Task: estimate the rev-vdW-DF2 result for SiHCl₃(a) → SiCl₃(a) + H(a) on Si-terminated TaSi₂(101̄2) predosed to a coverage of 6.5 I atoms/nm² (lateral cell area: 1.53 nm²) (remark: this method missed its lab check on clean surfaces' barriers; the barrier may be too high, as the path starts above the reactants' lowest state; the surface itself rearranges; the layer rearranges into a higher form than its reference, and a lower one may exist; the search may have missed a lower arrangement of the layer).
Answer: energy of the activated complex relative to the reactant in the gas phase 2.60 eV

Q: What does HSE06 give for Bi_Hf in m-hafnium(IV) oxide (charge 0, spin 1/2, about C1 symmetry, nucleus: Bi with 7 O at 2.12 to 2.41 Å, part of the defect and with the most spin) (remark: this charge is never the stable one)?
A: The net spin within the atom's Voronoi cell is 0.239 electrons, the s-projected spin magnetization within the atom's PAW sphere is 0.268 electrons, the PAW-sphere p spin population of the atom is -0.014 electrons and the d contribution to the site's PAW-sphere spin magnetisation is -0.002 electrons.

Task: estimate the one-shot HSE06 on r2SCAN+rVV10 orbitals and geometries result for an isolated slab with 8 metal-atom layers built from bulk P21/c Hf₀.₅Zr₀.₅O₂ in the (011) orientation (ordering: alternating Hf/Zr planes, added O (as peroxide): 3 per face per cell, cell area: 38 Å²) (remark: not checked against measurements; the k-mesh can miss a band edge).
Answer: electron affinity (E_vac − bulk EC), higher-E_vac face 3.76 eV and E_vac − E_CBM(bulk) at the face with the lower vacuum level 2.97 eV

Q: What does r2SCAN ΔSCF give for a Zn atom (neighbours O at 1.93, 1.98 and 2.00 Å; H at 1.62 Å; nearest metal Zn at 2.72 Å; 1.62 Å from the defect) at an O vacancy holding one H (charge -1; as H on metal; the missing O was bonded to 1 Ga and 3 Zn; nearest metals Zn at 1.9 Å, Zn at 2.0 Å, Ga at 2.1 Å, Zn at 2.7 Å and Ga at 2.8 Å) in amorphous phase of In-Ga-Zn-O with 1:3:6 cation stoichiometry (remark: not checked against measurements; a learned potential made the glass; metals trap two of the electrons, and in HSE06 such forms are almost never as stable as charge +1; without the cell's charged background, about 0.2 eV higher per unit of positive charge)?
A: The Zn 2p core-level binding energy shift relative to the Zn average in the defect-free film is 0.10 eV.

Q: What does optB88-vdW//rev-vdW-DF2 give for the reaction Ir(MeCp)(cod)* → Ir(MeCp)* + cod* on Ir(100) (cod: 1,5-cyclooctadiene) (remark: this method puts whole depositions too far uphill)?
A: The reaction energy E_rxn, non-interacting separate adsorbates is -3.47 eV.

Task: estimate the r2SCAN result for an O atom (bonded to 4 Zn; 2.81 Å from the defect) at an O vacancy (charge +2; the missing O was bonded to 4 Zn; nearest metals Zn at 1.9 Å, Zn at 2.0 Å, Zn at 2.1 Å, Zn at 2.9 Å and Zn at 3.3 Å) in amorphous ternary oxide containing indium and zinc in a mole ratio of 1 to 5 (remark: such values missed their lab check; a learned potential made the glass).
Answer: ¹⁷O quadrupolar coupling constant C_Q 2.56 MHz and asymmetry parameter of the nuclear quadrupole interaction 0.73

Q: What does PBEsol on r2SCAN geometries give for Fe_C in tantalum(IV) carbide (TaC) [Fm3̄m] (remark: not checked against measurements)?
A: The defect formation energy of dissolved Fe, carbon chemical potential from diamond, Fe from its bulk is 3.70 eV.

Task: estimate the r2SCAN result for Mo_Ga in gallium monophosphide (GaP) (minimum-energy configuration at every charge state) (remark: not checked against measurements).
Answer: V_rel (q = -1, EF = VBM) 0.9 Å³, defect relaxation volume in charge state -1 at EF = E_CBM 3.9 Å³, dΔE_f/dε for (001) in-plane biaxial strain (positive in tension), q = -1, εF = 0 at the VBM -6 meV/% and strain derivative of the defect formation energy under uniaxial tension along [110], charge state -1, Fermi level at the VBM -3 meV/%

Q: What does PBEsol (partly with r2SCAN force constants) + T-matrix and Boltzmann transport give for Co_Ge in germanium (Ge) (neutral charge state, 1 unpaired electron, defect concentration 1 × 10²⁰ cm⁻³, T = 300 K, RTA) (remark: the same calculation in r2SCAN missed its lab check; leaves out scattering by the defect's spin or reorientation; from a small supercell, whose images affect the defect strongly; the host's gap nearly or wholly closes in this functional; sensitive to a small gap between the defect's levels)?
A: The frequency up to which the spectral thermal conductivity integrates to 50% of κ_lat is 0.99 THz and the mean free path below which phonons carry 50% of the heat is 570 nm.

Q: What does HSE06 give for Ga on Si's site next to interstitial C in 4H-SiC [P63mc] (4H polytype, charge 0, spin 1/2, on the quasi-cubic site of Si, about Cs symmetry, nucleus: C with 4 Si at 1.86 to 1.90 Å, 3.02 Å from the atom with the most spin, mean of 2 alike)?
A: The ¹³C Fermi contact term a is 11.4 MHz, the ¹³C anisotropic hyperfine parameter b (A∥ = a + 2b) is 1.90 MHz, the net spin within the atom's Voronoi cell is 0.018 electrons, the s-projected spin magnetization within the atom's PAW sphere is 0.002 electrons and the PAW-sphere p spin population of the atom is 0.009 electrons.

Q: What does r2SCAN with HSE06 band edges + a hydrogenic model with r2SCAN's band mass give for Te_P in Ga₃AlP₄ [P4̄3m] (atomically ordered alloy) (remark: this method missed its lab check)?
A: The charge-state transition level (+/0) referenced to the VBM is 2.25 eV and the charge-state transition level (+/0) under the CBM is 0.04 eV.

Task: estimate the PBEsol result for polar o-HfO₂ co-doped on the cation sublattice with La (3.12%) and P (3.12%) (all stresses relaxed to zero, one SQS model Hf₃₀LaPO₆₄, homogeneous (not domain-wall) switching with polar and spacer layers swapped) (remark: not checked against measurements; another path to the same state is lower).
Answer: ΔEsw (switching barrier) 84.3 meV per formula unit